Calculated properties

ThIr₂Si₂ in I4/mmm, #139, (112)-oriented surface | DFT (r2SCAN) | E_surf 1.8 J/m2
ordered Hf₀.₅Ti₀.₅ in P6̄m2, #187, (101̄0)-oriented surface | r²SCAN+rVV10 | E_surf 2.3 J/m2
CsRb₂BN₂ in I4/mmm, #139, (100)-oriented surface | r²SCAN+rVV10 | E_surf 0.4 J/m2
BaAuGe in P6₃/mmc, #194, (0001)-oriented surface | DFT-PBE | E_surf 0.7 J/m2
Sr₂Pt₂Cd in Immm, #71, (112)-oriented surface | DFT-PBE | E_surf 0.6 J/m2
LiAc₂Ir₃ in R3̄m, #166, (0001)-oriented surface | DFT-PBE | E_surf 0.9 J/m2
Ag₅Au₃Sn₄O₁₂ in P6̄2m, #189, (101̄0)-oriented surface | DFT (r2SCAN) | E_surf 0.9 J/m2
CaLa₂Ir₃Sn₃ in Amm2, #38, (001)-oriented surface | DFT-PBE | E_surf 1.0 J/m2
Sc₂OsTl in Fm3̄m, #225, (100)-oriented surface | r²SCAN+rVV10 | E_surf 1.4 J/m2
NbPSe in Immm, #71, (001)-oriented surface | r²SCAN+rVV10 | E_surf 0.8 J/m2
cubic CsPbF₃, (100)-oriented surface | DFT (r2SCAN) | E_surf 0.1 J/m2
Mg₂Pt in I4/mcm, #140, (211)-oriented surface | DFT (r2SCAN) | E_surf 1.2 J/m2